Calculated properties

[Boltzmann equation in r2SCAN] Ba2Cu2ThS5 (C2/m): directionally averaged lattice thermal conductivity κL at 300 K from the r2SCAN phonon BTE = 1.89 W/mK
[Boltzmann equation in r2SCAN] O3-NaRhO2, temperature: 300, grain: 20: directionally averaged lattice thermal conductivity κL at 300 K from the r2SCAN phonon BTE = 41.13 W/mK, r2SCAN κph at 300 K for a crystallite size of 20 nm = 11.4 W/mK
[Boltzmann equation in r2SCAN] RbNa2AgO2 (Pnnm): directionally averaged lattice thermal conductivity κL at 300 K from the r2SCAN phonon BTE = 1.98 W/mK
[Boltzmann equation in r2SCAN] PtGe2O6 (P-31m), temperature: 300, grain: 20: directionally averaged lattice thermal conductivity κL at 300 K from the r2SCAN phonon BTE = 49.61 W/mK, r2SCAN κph at 300 K for a crystallite size of 20 nm = 10.8 W/mK
[Boltzmann equation in r2SCAN] CsTe2O6 (R-3m): directionally averaged lattice thermal conductivity κL at 300 K from the r2SCAN phonon BTE = 2.55 W/mK
[Boltzmann equation in r2SCAN+rVV10] CsP (P212121), temperature: 300: directionally averaged lattice thermal conductivity κL at 300 K from the r2SCAN phonon BTE = 0.54 W/mK
[Boltzmann equation in r2SCAN+rVV10] Ra3SiO (Pnma), temperature: 300: directionally averaged lattice thermal conductivity κL at 300 K from the r2SCAN phonon BTE = 1.11 W/mK, κ_lat along the lowest-conductivity axis (T = 300 K, BTE, r²SCAN) = 1.03 W/mK, highest-to-lowest directional ratio of lattice thermal conductivity κl at 300 K obtained by solving the BTE with r2SCAN force constants = 1.13
[Boltzmann equation in r2SCAN] Pb3SnSiS7 (P63), temperature: 300: directionally averaged lattice thermal conductivity κL at 300 K from the r2SCAN phonon BTE = 0.50 W/mK, κ_lat along the lowest-conductivity axis (T = 300 K, BTE, r²SCAN) = 0.38 W/mK, highest-to-lowest directional ratio of lattice thermal conductivity κl at 300 K obtained by solving the BTE with r2SCAN force constants = 1.98, mean ratio of phonon line width to phonon frequency at 300 K (DFT-BTE, r2SCAN) = 6.6 %, coherence fraction κC/(κP + κC) at 300 K from r2SCAN BTE calculations = 49 %